- Ru$_{2}$Ga$_{2}$Ge in #164: PBEsol product of resistivity and electron mean free path in the ab plane 10.33 10⁻¹⁶ Ω m², bulk resistivity × MFP, c direction 13.04 10⁻¹⁶ Ω m², ν (Hill average) 0.353, longitudinal acoustic velocity (polycrystalline average) 5.260 km s⁻¹, S-wave velocity of the polycrystalline material 2.510 km s⁻¹, Debye temperature from elastic constants 338.2 K
- Cu$_{2}$SnSb in #160: r2SCAN product of resistivity and electron mean free path in the ab plane 10.14 10⁻¹⁶ Ω m², bulk resistivity × MFP, c direction 8.494 10⁻¹⁶ Ω m²
- TiHfNiAu in #99, in the TiTaNiAu lattice: PBEsol product of resistivity and electron mean free path in the ab plane 10.82 10⁻¹⁶ Ω m², bulk resistivity × MFP, c direction 17.43 10⁻¹⁶ Ω m²
- tetragonal germanium arsenide: LDA product of resistivity and electron mean free path in the ab plane 7.752 10⁻¹⁶ Ω m², bulk resistivity × MFP, c direction 48.24 10⁻¹⁶ Ω m²
- IrCu$_{2}$ in #164: vdW-DF-C09 product of resistivity and electron mean free path in the ab plane 7.402 10⁻¹⁶ Ω m², bulk resistivity × MFP, c direction 9.018 10⁻¹⁶ Ω m²
- Sr$_{3}$Al in #123: r2SCAN product of resistivity and electron mean free path in the ab plane 23.86 10⁻¹⁶ Ω m², bulk resistivity × MFP, c direction 16.14 10⁻¹⁶ Ω m²
- PdInSn in #186: PBEsol product of resistivity and electron mean free path in the ab plane 10.38 10⁻¹⁶ Ω m², bulk resistivity × MFP, c direction 16.27 10⁻¹⁶ Ω m², ν (Hill average) 0.387, longitudinal acoustic velocity (polycrystalline average) 3.419 km s⁻¹, S-wave velocity of the polycrystalline material 1.468 km s⁻¹, Debye temperature from elastic constants 176.7 K
- AgAuIn$_{2}$ in #164, in the PdAuIn$_{2}$ lattice: PBEsol product of resistivity and electron mean free path in the ab plane 8.439 10⁻¹⁶ Ω m²
- Ti$_{4}$AuZn in #123: PBEsol product of resistivity and electron mean free path in the ab plane 14.35 10⁻¹⁶ Ω m², bulk resistivity × MFP, c direction 18.20 10⁻¹⁶ Ω m², ν (Hill average) 0.308, longitudinal acoustic velocity (polycrystalline average) 5.263 km s⁻¹, S-wave velocity of the polycrystalline material 2.774 km s⁻¹, Debye temperature from elastic constants 365.6 K
- YCdCu in #107, in the YAgCu lattice: r2SCAN product of resistivity and electron mean free path in the ab plane 14.12 10⁻¹⁶ Ω m², bulk resistivity × MFP, c direction 19.43 10⁻¹⁶ Ω m²
- ScTaP$_{2}$ in #123, in the ScZrP$_{2}$ lattice: PBEsol product of resistivity and electron mean free path in the ab plane 9.725 10⁻¹⁶ Ω m², bulk resistivity × MFP, c direction 9.090 10⁻¹⁶ Ω m²
- Hf$_{2}$Ag in #139, in the Ti$_{2}$Ag lattice: PBEsol product of resistivity and electron mean free path in the ab plane 10.80 10⁻¹⁶ Ω m², bulk resistivity × MFP, c direction 9.823 10⁻¹⁶ Ω m²